Q: What does HISS give for a Pt interstitial in alpha-Al2O3 (μ_tot(q = +4) = 0 μB, μ_tot(q = +3) = 1 μB) (remark: the same atoms are lower as another defect; an unsure charge correction; such barriers missed their lab check, and real ones can be far lower)?
A: The classical capture barrier from the configuration-coordinate curves (hole capture at charge +3) is 0.13 eV and the Marcus capture barrier (hole capture at charge +3) is 0.10 eV.

Task: estimate the HISS result for a N-for-O substitution in hexagonal La2O3 (No. 164) (μ_tot(q = 0) = 1 μB, μ_tot(q = -1) = 0 μB) (remark: the host also self-traps holes; such barriers missed their lab check, and real ones can be far lower).
Answer: classical capture barrier from the configuration-coordinate curves (hole capture at charge -1) 1.31 eV and Marcus capture barrier (hole capture at charge -1) 1.20 eV

Q: What does HSE give for Y on Zr's site in ZrSiO4 (I41/amd) (net spin 1 μB at charge 0 and 0 μB at charge -1) (remark: the carrier changes its orbital on the way; depends on the cell's size; from an extrapolated curve; such barriers missed their lab check, and real ones can be far lower)?
A: The classical capture barrier from the configuration-coordinate curves (electron capture at charge 0) is 2.33 eV and the classical capture barrier from the configuration-coordinate curves (hole capture at charge -1) is 0.15 eV.

Task: estimate the DD-r2SCAN result for the Sc-vacancy pair (Sc_Si–Va_C) in 4H-SiC (No. 186) (hk pair with h on the C sublattice and k on the Si sublattice, net magnetic moment 0 μB when the charge is -1 and 1 μB when it is -2) (remark: the spin is unsure; a lower electronic state was found; such barriers missed their lab check, and real ones can be far lower).
Answer: classical capture barrier from the configuration-coordinate curves (electron capture at charge -1) 0.02 eV and Marcus capture barrier (electron capture at charge -1) 0.03 eV

Task: estimate the HSE result for a P-for-O substitution in monoclinic Ga2O3 (O site in a shell of 3 Ga, mean radius 1.91 Å, charge states 0 and -1 with net moments of 1 μB and 0 μB respectively) (remark: one charge is never the lowest (negative U); such barriers missed their lab check, and real ones can be far lower).
Answer: classical capture barrier from the configuration-coordinate curves (electron capture at charge 0) 0.03 eV and Marcus capture barrier (electron capture at charge 0) 0.03 eV

Task: estimate the HSE result for a Rh-for-Ti substitution in rutile TiO2 (No. 136) (μ_tot(q = 0) = 1 μB, μ_tot(q = -1) = 0 μB) (remark: depends on the cell's size; the host also self-traps holes; such barriers missed their lab check, and real ones can be far lower).
Answer: classical capture barrier from the configuration-coordinate curves (hole capture at charge -1) 0.11 eV and Marcus capture barrier (hole capture at charge -1) 0.10 eV

Task: estimate the r²SCAN result for the P-H pair (P_Si–H_i) in α-quartz SiO2 (No. 154) (μ_tot(q = +2) = 0 μB, μ_tot(q = +1) = 1 μB) (remark: a lower electronic state was found; it has rearranged away from the named sites; one charge is never the lowest (negative U); the pair isn't bound at some charges; the carrier changes its orbital on the way; one vibration describes it poorly; such barriers missed their lab check, and real ones can be far lower).
Answer: classical capture barrier from the configuration-coordinate curves (hole capture at charge +1) 0.48 eV

Task: estimate the HISS result for N on O's site next to interstitial H in bixbyite In2O3 (Ia-3) (net spin 1 μB at charge +3 and 0 μB at charge +2, in a metastable form at charge +3) (remark: it has rearranged away from the named sites; one charge is never the lowest (negative U); the pair isn't bound at some charges; one vibration describes it poorly; the host also self-traps holes; such barriers missed their lab check, and real ones can be far lower).
Answer: classical capture barrier from the configuration-coordinate curves (hole capture at charge +2) 0.03 eV and Marcus capture barrier (hole capture at charge +2) 0.02 eV

Task: estimate the HISS result for a N-for-O substitution in monoclinic ZrO2 (O sublattice position coordinated by 3 Zr atoms, mean separation 2.09 Å, total spin magnetization 1 μB (charge state +2), 0 μB (charge state +1), metastable state of the +1 defect) (remark: it has rearranged away from the named sites; one charge is never the lowest (negative U); the host also self-traps holes; from an extrapolated curve; such barriers missed their lab check, and real ones can be far lower).
Answer: classical capture barrier from the configuration-coordinate curves (hole capture at charge +1) 0.15 eV

Q: What does HISS give for the In–vacancy pair (In_Ge–Va_Ge) in alpha-Ge (μ_tot(q = -2) = 1 μB, μ_tot(q = -3) = 0 μB) (remark: it has rearranged away from the named sites; such barriers missed their lab check, and real ones can be far lower)?
A: The classical capture barrier from the configuration-coordinate curves (electron capture at charge -2) is 0.66 eV and the Marcus capture barrier (electron capture at charge -2) is 0.90 eV.

Task: estimate the r²SCAN result for the Au-Se pair (Au_Si–Se_Si) in Si-I (μ_tot(q = 0) = 1 μB, μ_tot(q = -1) = 0 μB) (remark: the carrier changes its orbital on the way; such barriers missed their lab check, and real ones can be far lower).
Answer: classical capture barrier from the configuration-coordinate curves (electron capture at charge 0) 0.03 eV, Marcus capture barrier (electron capture at charge 0) 0.02 eV and Marcus capture barrier (hole capture at charge -1) 1.04 eV

Q: What does HSE give for a N-for-O substitution in ordered Hf0.5Zr0.5O2 (No. 7) (at an O site coordinated by 2 Hf and 2 Zr (mean distance 2.19 Å), magnetic moment 0 μB in charge state +5 and 1 μB in charge state +4, metastable configuration in charge state +5) (remark: it has rearranged away from the named sites; one charge is never the lowest (negative U); an unsure charge correction; a lower structure may be missing; the host also self-traps holes; such barriers missed their lab check, and real ones can be far lower)?
A: The classical capture barrier from the configuration-coordinate curves (hole capture at charge +4) is 0.20 eV and the Marcus capture barrier (hole capture at charge +4) is 0.19 eV.

Q: What does DD-r2SCAN give for an Au-for-Ti substitution in tetragonal SrTiO3 (No. 140) (μ_tot(q = +1) = 0 μB, μ_tot(q = 0) = 1 μB) (remark: one charge is never the lowest (negative U); the carrier changes its orbital on the way; depends on the cell's size; may include a distortion of the host itself; from an extrapolated curve; such barriers missed their lab check, and real ones can be far lower)?
A: The classical capture barrier from the configuration-coordinate curves (electron capture at charge +1) is 0.01 eV.

Q: What does r²SCAN give for a Cr-for-Al substitution in rhombohedral LaAlO3 (No. 167) (μ_tot(q = +1) = 2 μB, μ_tot(q = 0) = 3 μB) (remark: the carrier changes its orbital on the way; such barriers missed their lab check, and real ones can be far lower)?
A: The classical capture barrier from the configuration-coordinate curves (electron capture at charge +1) is 1.62 eV, the Marcus capture barrier (electron capture at charge +1) is 1.76 eV and the Marcus capture barrier (hole capture at charge 0) is 0.01 eV.

Q: What does HISS give for a Ni-for-Cd substitution in zinc-blende CdTe (No. 216) (μ_tot(q = 0) = 2 μB, μ_tot(q = -1) = 1 μB) (remark: from an extrapolated curve; such barriers missed their lab check, and real ones can be far lower)?
A: The classical capture barrier from the configuration-coordinate curves (hole capture at charge -1) is 1.52 eV.

Q: What does DD-r2SCAN give for a vacancy of Ga next to interstitial H in zinc-blende GaAs (F-43m) (net spin 2 μB at charge 0 and 1 μB at charge -1) (remark: the spin is unsure; from an extrapolated curve; such barriers missed their lab check, and real ones can be far lower)?
A: The classical capture barrier from the configuration-coordinate curves (electron capture at charge 0) is 2.48 eV, the Marcus capture barrier (electron capture at charge 0) is 1.93 eV, the classical capture barrier from the configuration-coordinate curves (hole capture at charge -1) is 0.01 eV and the Marcus capture barrier (hole capture at charge -1) is 0.00 eV.

Q: What does HISS give for a Cu interstitial in zinc-blende Si0.5Ge0.5 (alloy with ordered site occupancy, spin-only moment 0 μ_B at charge state +1, 1 μ_B at charge state 0) (remark: such barriers missed their lab check, and real ones can be far lower)?
A: The classical capture barrier from the configuration-coordinate curves (electron capture at charge +1) is 0.80 eV and the Marcus capture barrier (electron capture at charge +1) is 0.42 eV.

Q: What does HSE give for As on N's site next to B on Ga's site in wurtzite GaN (P63mc) (net spin 0 μB at charge +2 and 1 μB at charge +1) (remark: one vibration describes it poorly; from an extrapolated curve; such barriers missed their lab check, and real ones can be far lower)?
A: The classical capture barrier from the configuration-coordinate curves (electron capture at charge +2) is 0.18 eV.

Q: What does DD-r2SCAN give for the Mg-Ti pair (Mg_Hf–Ti_Hf) in baddeleyite-type HfO2 (spin magnetic moments of 0 and 1 μB in charge states 0 and -1, respectively, metastable in charge state 0) (remark: may be a broken-symmetry spin state; one charge is never the lowest (negative U); the carrier changes its orbital on the way; the host also self-traps holes; from an extrapolated curve; such barriers missed their lab check, and real ones can be far lower)?
A: The classical capture barrier from the configuration-coordinate curves (hole capture at charge -1) is 0.00 eV and the Marcus capture barrier (hole capture at charge -1) is 0.00 eV.

Q: What does HSE give for the P-P pair (P_Si–P_Si) in beta-Si3N4 (μ_tot(q = 0) = 0 μB, μ_tot(q = -1) = 1 μB) (remark: it has rearranged away from the named sites; one charge is never the lowest (negative U); such barriers missed their lab check, and real ones can be far lower)?
A: The classical capture barrier from the configuration-coordinate curves (hole capture at charge -1) is 2.08 eV.

Task: estimate the r²SCAN result for a N self-interstitial in 2H-AlN (μ_tot(q = -2) = 1 μB, μ_tot(q = -3) = 0 μB) (remark: one charge is never the lowest (negative U); such barriers missed their lab check, and real ones can be far lower).
Answer: classical capture barrier from the configuration-coordinate curves (electron capture at charge -2) 0.03 eV, Marcus capture barrier (electron capture at charge -2) 0.02 eV and Marcus capture barrier (hole capture at charge -3) 0.81 eV

Q: What does HISS give for Te on O's site in wurtzite ZnO (P63mc) (net spin 0 μB at charge +4 and 1 μB at charge +3, in a metastable form at charge +3) (remark: the same atoms are lower as another defect; a lower electronic state was found; one charge is never the lowest (negative U); an unsure charge correction; one vibration describes it poorly; such barriers missed their lab check, and real ones can be far lower)?
A: The classical capture barrier from the configuration-coordinate curves (electron capture at charge +4) is 0.81 eV, the Marcus capture barrier (electron capture at charge +4) is 0.07 eV, the classical capture barrier from the configuration-coordinate curves (hole capture at charge +3) is 0.41 eV and the Marcus capture barrier (hole capture at charge +3) is 0.10 eV.

Q: What does r²SCAN give for the Ga-Zn pair (Ga_Zn–Zn_Ga) in monoclinic indium gallium zinc oxide InGaZnO4 (No. 10) (ordered cations, spin moment of 1 μB in the +1 charge state and 0 μB in the 0 charge state, with the 0 state in a metastable geometry) (remark: one charge would lose its carrier to a band; such barriers missed their lab check, and real ones can be far lower)?
A: The classical capture barrier from the configuration-coordinate curves (electron capture at charge +1) is 1.00 eV.

Task: estimate the HISS result for a Zr-for-Mg substitution in periclase (MgO) (μ_tot(q = +2) = 0 μB, μ_tot(q = +1) = 1 μB) (remark: the carrier changes its orbital on the way; from an extrapolated curve; such barriers missed their lab check, and real ones can be far lower).
Answer: classical capture barrier from the configuration-coordinate curves (electron capture at charge +2) 0.17 eV